Calculated properties

| Compound | Symmetry | Functional | dip position in the reflection spectrum [nm] | Reflectance R(λ_dip) [%] |
|---|---|---|---|---|
| CaTi2Rh3 | P4/mmm | r2SCAN meta-GGA | 560 | 44 |